DFT results

1. Cs2CaEuSb2 (space group P-4m2): r2SCAN+rVV10 shifted to the HSE06 gap index of refraction at 589 nm for light polarized perpendicular to the c-axis 2.70, index of refraction for c-polarized light (589 nm) 2.75
2. LaPdIn4 (space group Cmcm): r2SCAN meta-GGA C44 26.0 GPa, C55 48.2 GPa, C66 28.7 GPa
3. TiPt5Zn4 (space group P4/mmm): r2SCAN meta-GGA electronic density of states at the Fermi level N(E_F) 0.35 per eV per atom
4. Pd6Au2BP (space group R-3): r2SCAN meta-GGA n(P 3p) per atom summed over filled states 3.5, centre of gravity of the occupied P 3p states with respect to the Fermi energy -5.24 eV
5. La4Cu3O4S4 (space group I-42m): r2SCAN meta-GGA electronic density of states at the Fermi level N(E_F) 0.43 per eV per atom
6. ScTi2SnN (space group P4/mmm): r2SCAN meta-GGA 3d-projected local density of states at the Fermi level per eV per scandium atom 0.68, 3d-projected local density of states at the Fermi level per eV per titanium atom 1.28, 5s-projected local density of states at the Fermi level per eV per tin atom 0.019, 5p-projected local density of states at the Fermi level per eV per tin atom 0.17, 2p-projected local density of states at the Fermi level per eV per nitrogen atom 0.10
7. Zr6Co2In (space group Immm): r2SCAN meta-GGA magnetic moment 0.00 μ_B/atom
8. InV(BF4)F2 (space group P1): r2SCAN+U+rVV10 in-plane effective electron mass m*_e,∥ 0.84 m₀, electron density-of-states effective mass 0.73 m₀, CB effective density of states at 300 K 1.6e+19 per cm³, separation between the lowest conduction band and the next one of the same spin 0.94 eV, spin splitting between the conduction band edges 0.06 eV, m_dh* 25 m₀
9. ordered RbK0.5Li0.5Te (space group Ibam): r2SCAN+rVV10 hole mass parallel to the c-axis 1.1 m₀, hole eff. mass (a direction) 18 m₀, hole effective mass along b 38 m₀
10. K2CuP4O12 (space group Cc): r2SCAN+U VBM offset between the two spin channels 0.07 eV, CBM offset between the two spin channels 2.98 eV
11. CuAu8Si2 (space group Immm): r2SCAN meta-GGA calculated band-gap energy 0.00 eV
12. PtS4F (space group P-1): r2SCAN+rVV10 shifted to the HSE06 gap RI at 589 nm (close to the ab-plane normal) 2.19, index of refraction at 589 nm along a principal axis tilted 34° from b 2.72, real part of the refractive index at 589 nm with the electric field 36° off the a axis 3.12
13. ScTiCu4GaAl (space group P4/mmm): r2SCAN meta-GGA atomic volume 13.9 Å³/atom
14. Y3CuZn3 (space group C2/m): r2SCAN meta-GGA C44 42.5 GPa, C55 22.9 GPa, C66 25.6 GPa, C15 5.5 GPa, C25 1.8 GPa, C35 -4.8 GPa
15. CaLu2O4 (space group Pnma): r2SCAN meta-GGA compression modulus 127 GPa
16. Au2Zn (space group Immm): r2SCAN meta-GGA absorption cross section per particle volume (C_abs/V) for a small sphere immersed in water, 400 to 700 nm 26 μm²/μm³, absorption cross section per particle volume (C_abs/V) for a small sphere immersed in water, 700 to 1350 nm 1.6 μm²/μm³
17. Hf3C2O (space group C2/m): r2SCAN meta-GGA C46 11.2 GPa
18. K3HPo (space group Pm-3m): r2SCAN+rVV10 n(K 3p) per atom summed over filled states 6.0, occupied K 3p band centre relative to the VBM -13.82 eV, n(H 1s) per atom summed over filled states 1.6, occupied H 1s band centre relative to the VBM -1.42 eV, n(Po 6p) per atom summed over filled states 5.3, occupied Po 6p band centre relative to the VBM -0.48 eV
19. Y2ZnInAl (space group P21/m): r2SCAN meta-GGA maximum ρλ over the transport axes 38.0 ×10⁻¹⁶ Ω m², spin polarisation of the current 24 %
20. Cs2Ni2PdS4 (space group Fmmm): r2SCAN+rVV10 n(S 3p) per atom summed over filled states 4.7, occupied S 3p band centre relative to the VBM -3.40 eV
21. K2PbBi2O6 (space group C2/m): r2SCAN meta-GGA energy separation between the two highest valence bands 0.50 eV
22. LaCo2Si (space group P63/mmc): r2SCAN meta-GGA free-carrier plasma energy without interband screening 4.15 eV, lowest unscreened intraband plasma energy over electric-field directions 3.88 eV, first (lowest) plasmon energy 13.78 eV, −ε′/ε″ (633 nm) 0.18, total solar absorptance of an opaque surface 43 %, daylight transmission at 10 nm thickness 32 %
23. ZnNi3O7 (space group R-3): r2SCAN+U shifted to the HSE06 gap calculated energy difference ΔE (absorption onset minus band gap) 0.03 eV, E_onset (direct absorption, α = 10/μm) 2.88 eV, α at 589 nm (direct transitions only) 0.00 per μm, ideal solar conversion efficiency of a 0.5 micron thick PV cell without phonon-assisted absorption 8.4 %
24. C12H9ClN4OS (space group P-1): r2SCAN+rVV10 pressure coefficient of the band gap dE_g/dP -99.5 meV/GPa, calculated bandgap volume deformation potential α_V 1.22 eV, calculated volume deformation potential of the minimum direct band gap 1.24 eV, bulk modulus of elasticity 12.2 GPa